Simulation summary

polar orthorhombic (Pca2_1) HfO2, Gd on 12.5% of cation sites, Ge on 6.25% of cation sites, compensating O vacancies on 3.12% of O sites (unstressed, disorder represented by a single Hf26Gd4Ge2O62 quasirandom cell) was studied in PBEsol (remark: not checked against measurements), where its lattice constant a equals 5.234 Å, its lattice constant b equals 5.081 Å and its lattice constant c equals 5.097 Å.
Within HSE06 at r²SCAN's lattice, the H interstitial (H_i) in beta-Ga2O3 (C2/m, No. 12) (charge +1, Cs symmetry, local vibrational mode: the 3rd highest of 3, a bend or wag of H across its bond to O) is found to have a harmonic wavenumber of 1372 cm-1.
Within r²SCAN+rVV10, the reaction O-[C3H9Si]* + Ta(NMe2)5 → O-Ta(NMe2)4* + [C3H9Si]NMe2 (Ta(NMe2)5 = pentakis(dimethylamido)tantalum) at a full inhibitor layer of (dimethylamino)trimethylsilane (bound by SiMe3(NMe2) + H* → SiC3H9* + C2H7N; 0.7 per nm²) on amorphous SiO2 with a methylated surface, used as a model of SiOCH, having 2.8 Si-CH3 and 1.4 OH per square nanometer (1.45 nm² of surface per supercell) (remark: not checked against measurements; one patch of a glass that a learned potential made; the slab may have a lower form) is found to have a reaction energy (from the separated reactants to the adsorbed products) of -0.59 eV.
Within r²SCAN, an O atom (bonded to 2 In, 1 Ga and 1 Zn; 2.76 Å from the defect) at an O vacancy holding one H (charge +1; as H on metal; the missing O was bonded to 2 Ga and 1 Zn; nearest metals Ga at 1.8 Å, Zn at 2.0 Å, Ga at 2.8 Å, In at 2.9 Å and In at 3.4 Å) in InGaZnO4 with an amorphous structure (remark: such values missed their lab check; a learned potential made the glass; includes a lasting rearrangement of the glass; the sign means little, as η is near 1) is found to have a quadrupole coupling C_Q of ¹⁷O of -3.04 MHz and a field-gradient asymmetry η of 0.95.
the Ru(C2H5)Cl3 adsorbate on Ru(0001) was studied in optB88-vdW//rev-vdW-DF2 (remark: the same calculation in rev-vdW-DF2 missed its lab check), where its formation energy (against Ru(s), CH4(g), HCl(g) and H2(g)) equals -2.18 eV.
oxygen vacancy in amorphous In–Ga–Zn–O (In:Ga:Zn = 1:3:6) (sample #6, 154 atoms) was studied in DD-PBE0 (remark: a learned potential made the glass; not checked against measurements), where its transition level below conduction band (+2/0, between each charge's most stable site) equals 0.49 eV.
Within RPBE//rev-vdW-DF2, the reaction SiH2Br* → SiH2* + Br* on Si-terminated ZrSi2(021) (axes c < a < b) is found to have an activation barrier from the adsorbed reactant of 0.63 eV.
a free-standing (110) slab of tetragonal (P42/nmc) HfO2 with 6 cation layers (indexing cell 3.6 × 3.6 × 5.2 Å, surface cell 1×2, adsorbates: none, symmetry: constrained) was studied in one-shot HSE06 on r²SCAN+rVV10 orbitals and geometries (remark: this method missed its lab check; keeps its phase only while its symmetry is held; the k-mesh can miss a band edge), where its ionisation energy (from the bulk band edge, mean of both faces) equals 9.29 eV.
Within rev-vdW-DF2//r²SCAN+rVV10, the etch step *MoF4 + *F → MoF5(g) (the Mo is an adatom, and takes F from the terrace) on Mo(110) with a terrace F coverage of 8.0 nm⁻² (periodic surface cell, 1.12 nm² in area) (remark: not checked against measurements; the open-shell product is less sure) is found to have a desorption energy of the gaseous product (from its lowest adsorbed form found) of 3.45 eV.
the gas-phase dissociative electron attachment e⁻ + InMe(OiPr) → InMe + OiPr⁻ was studied in PBE0-D3(BJ)//ωB97X-D3(BJ) (remark: not checked against measurements), where its thermochemical threshold energy at 0 K equals 0.24 eV.
the F-43m InP host with tellurium incorporated at 3.7% of the phosphorus lattice positions (7.3×10²⁰ cm⁻³) (periodically repeated neutral impurity, at the pure host's r2SCAN+rVV10 lattice constants, SOC not included) was studied in LAK on r²SCAN geometries (remark: the same calculation in HSE06 missed its lab check), where its rise of the absorption edge (undoped host with as many electrons in rigid bands) equals 0.924 eV, its optical effective mass (undoped host with as many electrons in rigid bands) equals 0.302 m_e and its unscreened plasma energy (undoped host with as many electrons in rigid bands) equals 1.82 eV.
Within optB88-vdW//rev-vdW-DF2, Al(CH3)ClI(ads) → AlClI(ads) + CH3(ads) on mixed-terminated (Al/Sc) Al3Sc(111) (remark: the same calculation in rev-vdW-DF2 missed its lab check) is found to have an activation barrier from the adsorbed reactant of 1.04 eV and an energy of the transition state relative to the gas-phase reactant of -1.07 eV.